Calculated properties

crystal & case & functional & remark & result \\
\hline
the reaction HCOOH* → HCO* + OH* on Ru(0001) precovered with 1.3 dmpd per nm² & 1.59 nm² cell, dmpd: 2,4-dimethylpentadienyl & harmonic transition-state theory on optB88-vdW//rev-vdW-DF2 & the same calculation in rev-vdW-DF2 missed its lab check on clean surfaces' barriers; an adsorbed state may be short-lived & common logarithm of the rate constant of the back reaction in s⁻¹ per site, at 300 °C and unit coverages 5.4 \\
elementary reaction Hacac* → acac* + H* at the Co/Si-terminated (110) face of CoSi2 & Hacac: acetylacetone (enol), acac: acetylacetonate & harmonic transition-state theory on RPBE//rev-vdW-DF2 & - & common logarithm of the rate constant of the back reaction in s⁻¹ per site, at 300 °C and unit coverages 4.1; log10 of the reactive sticking probability at 300 °C -11.9 \\
MoBr* → Mo* + Br* on Si-terminated tetragonal MoSi2(112) with 12.1 preadsorbed O atoms per nm² & 1.24 nm² surface supercell & harmonic transition-state theory on optB88-vdW//rev-vdW-DF2 & the same calculation in rev-vdW-DF2 missed its lab check on clean surfaces' barriers; the surface itself rearranges; the layer rearranges into a higher form than its reference, and a lower one may exist; an adsorbed atom has sunk below the surface; the layer has a lower arrangement that the search missed; may include a further rebuilding of the surface & common logarithm of the rate constant of the back reaction in s⁻¹ per site, at 300 °C and unit coverages 4.9 \\
ZnI* + * → Zn* + I* on Cu(111), with * a surface site & - & harmonic transition-state theory on r²SCAN+rVV10//rev-vdW-DF2 & the same calculation in rev-vdW-DF2 missed its lab check on barriers; no saddle was found on the path & common logarithm of the rate constant of the back reaction in s⁻¹ per site, at 300 °C and unit coverages 12.0 \\
decomposition of adsorbed Ir(hfac)(CO) to adsorbed Ir(CO) and adsorbed hexafluoroacetylacetonate on Ir(100) & hfac: hexafluoroacetylacetonate & harmonic transition-state theory on RPBE//rev-vdW-DF2 & the barrier may be too low, as DFT didn't follow the whole path & common logarithm of the rate constant of the back reaction in s⁻¹ per site, at 300 °C and unit coverages 4.1 \\
reaction MoCp(CO)2(NO)* + O* → MoCp(CO)(NO)* + CO2* on Mo(111) & - & harmonic transition-state theory on r²SCAN+rVV10//rev-vdW-DF2 & the same calculation in rev-vdW-DF2 missed its lab check on barriers; a much lower path may exist; the path's real top is probably higher; only an estimate, as no saddle converged & common logarithm of the rate constant of the back reaction in s⁻¹ per site, at 300 °C and unit coverages -8.5 \\
reaction Hf(MeCp)2(NH)* → Hf(MeCp)2* + NH* on Hf/N-terminated HfN(100) & - & harmonic transition-state theory on optB88-vdW//rev-vdW-DF2 & the same calculation in rev-vdW-DF2 missed its lab check on barriers; the barrier may be far too high, as the path may not begin at the reactant's lowest pose & common logarithm of the rate constant of the back reaction in s⁻¹ per site, at 300 °C and unit coverages 8.0 \\
reaction cod* → cyclo[CCH2CH2CHCHCH2CH2CH]* + H* on Al/Cu-terminated θ-CuAl2(101) & cod: 1,5-cyclooctadiene & harmonic transition-state theory on RPBE//rev-vdW-DF2 & - & common logarithm of the rate constant of the back reaction in s⁻¹ per site, at 300 °C and unit coverages 1.1; log10 of the reactive sticking probability at 300 °C -17.9 \\
elementary step H2O2* → OOH* + H* on PF3-covered Rh(111) with 3.0 preadsorbed PF3 per nm² & 1.01 nm² surface supercell & harmonic transition-state theory on optB88-vdW//rev-vdW-DF2 & the same calculation in rev-vdW-DF2 missed its lab check on clean surfaces' barriers; an adsorbed state may be short-lived; only an estimate, as no saddle converged; further bonds break past the saddle & common logarithm of the rate constant of the back reaction in s⁻¹ per site, at 300 °C and unit coverages 6.4 \\
elementary step *SiBrCl → *SiBr + *Cl over Sc/Si-terminated ScSi(010) (lattice parameters ordered c < a < b) & - & harmonic transition-state theory on optB88-vdW//rev-vdW-DF2 & the same calculation in rev-vdW-DF2 missed its lab check on barriers; an adsorbate has partly split; the barrier may be far too high, as the path may not begin at the reactant's lowest pose; the saddle is mainly another motion than the bond's breaking & common logarithm of the rate constant of the back reaction in s⁻¹ per site, at 300 °C and unit coverages -4.4 \\
elementary step Al(CH3)2ClF* → Al(CH3)2F* + Cl* at the Al/Ru-terminated (110) surface of RuAl & - & harmonic transition-state theory on rev-vdW-DF2 & this method missed its lab check on barriers & common logarithm of the rate constant of the back reaction in s⁻¹ per site, at 300 °C and unit coverages 8.1 \\
step in which adsorbed cyclo[C(CH3)(NCH3)N(CH3)SiH2] gives up H to the mixed Ni/Si-terminated NiSi(010) surface (axes b < a < c), leaving cyclo[C(CH3)(NCH3)N(CH3)SiH]* & - & harmonic transition-state theory on RPBE//rev-vdW-DF2 & no saddle, as the path falls straight to the products & common logarithm of the rate constant of the back reaction in s⁻¹ per site, at 300 °C and unit coverages 7.6 \\